Simulation summary

## gas-phase reaction AgCl(PMe3) → AgCl + PMe3
PBE0-D3(BJ) results
Ag-P distance to the leaving ligand in the reactant: 2.322 Å
total Wiberg-Mayer bond order to the leaving ligand: 0.49
relaxed force constant of the bond that breaks: 137 N/m
Bader charge on the leaving ligand in the reactant: 0.33 e
electronic dissociation energy to unrelaxed fragments: 197 kJ/mol